DFT results

Formula & Space group & Functional & Result \\
\hline
copper beryllium aluminum oxide (CuBe$_3$AlO$_5$) & R$\bar{3}$m, no. 166 & DFT (r2SCAN) & mass per unit volume 4.10 g/cc; energy relative to competing phases 5 meV/atom; energy of cohesion 6.01 eV per atom \\
Mn2As2O7 & C2 & hybrid DFT (HSE06) & computed E$_g$ (direct) 3.28 eV \\
Mg$_6$Ca$_{15}$Sb$_4$As$_2$S$_{12}$ & C2/m, no. 12 & r2SCAN+rVV10 & formation enthalpy -1.82 eV per atom \\
TlPa2O6 & P-3m1 & r2SCAN+rVV10 & mass per unit volume 9.85 g/cc; energy relative to competing phases 46 meV/atom; energy of cohesion 6.85 eV per atom \\
Be$_3$(PO$_4$)$_2$ (beryllium phosphate) & Fdd2, no. 43 & hybrid DFT (HSE06) & formation enthalpy -2.63 eV per atom \\
CsTeO2F & P21/c & hybrid DFT (HSE06) & computed energy band gap 5.12 eV \\
magnesium nickel tantalum oxide (Mg$_2$Ni$_2$Ta$_2$O$_9$) & P3c1, no. 158 & r2SCAN+U & formation enthalpy -2.67 eV per atom \\
SrMg2As2 & P-3m1 & a search for surface states (r2SCAN) & computed energy range of the band gap covered by surface states 0.00 eV; computed band gap narrowing due to occupied surface states 0.00 eV; computed in-gap extent of unoccupied surface states below the bulk CBM 0.00 eV \\